2H-MoS2, S-site F complexed with S-site O (F(S)–O(S)), 2H polytype, at the measured lattice, charge -1, atom: Mo with 1 O at 2.06 Å, 1 F at 2.14 Å and 4 S at 2.38 to 2.41 Å, 2.1 Å from the defect by r2SCAN ΔSCF (remark: such values missed their lab check, which had only other elements) → Mo 3d BE shift due to initial-state effects, relative to the perfect lattice -0.05 eV